First-principles data

[DFT (PBE)] monoclinic Al6P3As2Sb (C2, #5), +1.2% shear strain between [010] and [001]: directional harmonic mean hole mass ⟨1/mh*⟩⁻¹ = 0.282 m0
[r2SCAN meta-GGA] LaCuOS (P4/nmm): directional harmonic mean hole mass ⟨1/mh*⟩⁻¹ = 0.880 m0
[DFT (PBEsol)] monoclinic ordered Ge0.25Si0.75O2 (C2, #5), -2.4% biaxial strain in the (001) plane: directional harmonic mean hole mass ⟨1/mh*⟩⁻¹ = 2.411 m0, E_strain = 3.645 meV atom⁻¹, mean in-plane stress σ∥ (positive = tensile) = -1.264 GPa
[r2SCAN meta-GGA] tetragonal InAgZr2O6 (I-42m, #121): directional harmonic mean hole mass ⟨1/mh*⟩⁻¹ = 2.263 m0